According to HSE06 + one-dimensional multiphonon theory, Tc on Si's site in beta-Si3N4 (P63/m) (net spin 0 μB at charge -1 and 1 μB at charge -2) (remark: the carrier changes its orbital on the way; from an extrapolated curve; such values missed their lab check badly, and real capture can be far faster) has an electron capture cross-section σn at 300 K via direct multiphonon emission, defect charge q = -1 before capture of 1.1e-17 cm², an electron capture cross-section σn at 150 K via direct multiphonon emission, defect charge q = -1 before capture of 1.5e-18 cm², an electron capture cross-section σn at 450 K via direct multiphonon emission, defect charge q = -1 before capture of 2.5e-17 cm², an electron capture coefficient Cn at 300 K by direct multiphonon capture, initial charge state -1 of 1.5e-10 cm³/s and an activation energy of the electron capture cross-section near 300 K, charge state -1 of 0.06 eV.
According to HSE06 + one-dimensional multiphonon theory, the complex formed by a Si vacancy and interstitial H in low quartz (SiO2) (N↑ − N↓ equivalent to 1 μB at q = 0 and 0 μB at q = -1, higher-lying local minimum at q = -1) (remark: depends on where the coupling is taken; such values missed their lab check badly, and real capture can be far faster) has an electron capture cross-section σn at 300 K via direct multiphonon emission, defect charge q = 0 before capture of 1.4e-20 cm², an electron capture cross-section σn at 150 K via direct multiphonon emission, defect charge q = 0 before capture of 1.2e-20 cm², an electron capture cross-section σn at 450 K via direct multiphonon emission, defect charge q = 0 before capture of 2.4e-20 cm², an electron capture coefficient Cn at 300 K by direct multiphonon capture, initial charge state 0 of 2.3e-13 cm³/s and an activation energy of the electron capture cross-section near 300 K, charge state 0 of 0.02 eV.
According to HISS + one-dimensional multiphonon theory with HSE06 coupling, the complex formed by an Al-for-Hf substitution and an Al-for-Hf substitution in monoclinic HfO2 (P2_1/c) (overall spin moment 1 μB when the defect charge is +1, 0 μB when it is 0) (remark: the same atoms are lower as another defect; the host also self-traps holes; near or past the s-wave limit, so it only shows fast capture; such values missed their lab check badly, and real capture can be far faster) has a direct MPE hole capture cross section at 300 K (initial charge 0) of 1.5e-14 cm².
According to HSE06 + one-dimensional multiphonon theory, a Be-for-Zr substitution in monoclinic ZrO2 (overall spin moment 1 μB when the defect charge is -1, 0 μB when it is -2) (remark: it has rearranged away from the named sites; one charge is never the lowest (negative U); the host also self-traps holes; from an extrapolated curve; near or past the s-wave limit, so it only shows fast capture; such values missed their lab check badly, and real capture can be far faster) has a direct MPE hole capture cross section at 300 K (initial charge -2) of 5.1e-13 cm², a direct MPE hole capture cross section at 150 K (initial charge -2) of 1.1e-12 cm², a direct MPE hole capture cross section at 450 K (initial charge -2) of 3.1e-13 cm², a direct multiphonon hole capture coefficient at 300 K for the defect in charge state -2 of 3.3e-06 cm³/s and a thermal activation energy of σp near 300 K, hole capture by the defect in charge state -2 of -0.03 eV.
According to HSE06 + one-dimensional multiphonon theory, an Au-for-Ga substitution in monoclinic Ga2O3 (Ga site surrounded by 6 O atoms averaging 2.00 Å away, m_tot(q = +2) = 0 μB, m_tot(q = +1) = 1 μB) (remark: from an extrapolated curve; other routes probably dominate; depends on where the coupling is taken; such values missed their lab check badly, and real capture can be far faster) has an electron capture cross-section σn at 300 K via direct multiphonon emission, defect charge q = +2 before capture of 4.3e-19 cm², an electron capture cross-section σn at 150 K via direct multiphonon emission, defect charge q = +2 before capture of 2.4e-19 cm², an electron capture cross-section σn at 450 K via direct multiphonon emission, defect charge q = +2 before capture of 1.5e-18 cm², an electron capture coefficient Cn at 300 K by direct multiphonon capture, initial charge state +2 of 9.7e-12 cm³/s and an activation energy of the electron capture cross-section near 300 K, charge state +2 of 0.06 eV.
At the HISS + one-dimensional multiphonon theory with HSE06 coupling level, Cu on Ti's site in rutile TiO2 (P42/mnm) (net spin 5 μB at charge +2 and 4 μB at charge +1, in a metastable form at charge +1) (remark: the same atoms are lower as another defect; depends on the cell's size; the host also self-traps holes; from an extrapolated curve; such values missed their lab check badly, and real capture can be far faster) shows a direct MPE hole capture cross section at 300 K (initial charge +1) of 6.2e-15 cm².
At the HISS + one-dimensional multiphonon theory with HSE06 coupling level, an Os-for-Sn substitution in cassiterite (SnO2) (N↑ − N↓ equivalent to 0 μB at q = +2 and 1 μB at q = +1, higher-lying local minimum at q = +1) (remark: a lower electronic state was found; other routes probably dominate; such values missed their lab check badly, and real capture can be far faster) shows a direct MPE hole capture cross section at 300 K (initial charge +1) of 5.1e-24 cm².
According to HSE06 + one-dimensional multiphonon theory, an Au-for-Ga substitution in zinc-blende GaAs (overall spin moment 3 μB when the defect charge is +1, 2 μB when it is 0) (remark: the spin is unsure; one charge would lose its carrier to a band; such values missed their lab check badly, and real capture can be far faster) has a direct MPE hole capture cross section at 300 K (initial charge 0) of 8.5e-16 cm², a direct MPE hole capture cross section at 150 K (initial charge 0) of 2.2e-16 cm², a direct MPE hole capture cross section at 450 K (initial charge 0) of 1.2e-15 cm², a direct multiphonon hole capture coefficient at 300 K for the defect in charge state 0 of 1.3e-08 cm³/s and a thermal activation energy of σp near 300 K, hole capture by the defect in charge state 0 of 0.03 eV.
According to DD-r2SCAN + one-dimensional multiphonon theory with HSE06 coupling, the complex formed by a Cd-for-Ga substitution and a Ga vacancy in wurtzite GaN (overall spin moment 3 μB when the defect charge is -1, 2 μB when it is -2) (remark: the spin is unsure; the pair isn't bound at some charges; from an extrapolated curve; such values missed their lab check badly, and real capture can be far faster) has an electron capture cross-section σn at 300 K via direct multiphonon emission, defect charge q = -1 before capture of 1.6e-24 cm².
According to HISS + one-dimensional multiphonon theory with HSE06 coupling, a C-for-O substitution in rock-salt MgO (overall spin moment 3 μB when the defect charge is +1, 2 μB when it is 0) (remark: the carrier changes its orbital on the way; such values missed their lab check badly, and real capture can be far faster) has a direct MPE hole capture cross section at 300 K (initial charge 0) of 1.6e-20 cm².
According to HSE06 + one-dimensional multiphonon theory, an Ag-for-In substitution in bixbyite In2O3 (In site surrounded by 6 O atoms averaging 2.19 Å away, m_tot(q = 0) = 0 μB, m_tot(q = -1) = 1 μB) (remark: depends on where the coupling is taken; such values missed their lab check badly, and real capture can be far faster) has an electron capture cross-section σn at 300 K via direct multiphonon emission, defect charge q = 0 before capture of 1.5e-19 cm², an electron capture cross-section σn at 150 K via direct multiphonon emission, defect charge q = 0 before capture of 1.7e-19 cm², an electron capture cross-section σn at 450 K via direct multiphonon emission, defect charge q = 0 before capture of 1.3e-19 cm², an electron capture coefficient Cn at 300 K by direct multiphonon capture, initial charge state 0 of 3.6e-12 cm³/s and an activation energy of the electron capture cross-section near 300 K, charge state 0 of -0.01 eV.
At the HSE06 + one-dimensional multiphonon theory level, a Zn-for-Ge substitution in rutile GeO2 (P4_2/mnm) (N↑ − N↓ equivalent to 2 μB at q = 0 and 1 μB at q = -1, higher-lying local minimum at q = 0) (remark: a real capture probably passes through an excited state; from an extrapolated curve; near or past the s-wave limit, so it only shows fast capture; such values missed their lab check badly, and real capture can be far faster) shows a direct MPE hole capture cross section at 300 K (initial charge -1) of 7.2e-14 cm², a direct MPE hole capture cross section at 150 K (initial charge -1) of 7e-14 cm², a direct MPE hole capture cross section at 450 K (initial charge -1) of 7.9e-14 cm², a direct multiphonon hole capture coefficient at 300 K for the defect in charge state -1 of 7.5e-07 cm³/s and a thermal activation energy of σp near 300 K, hole capture by the defect in charge state -1 of 0.01 eV.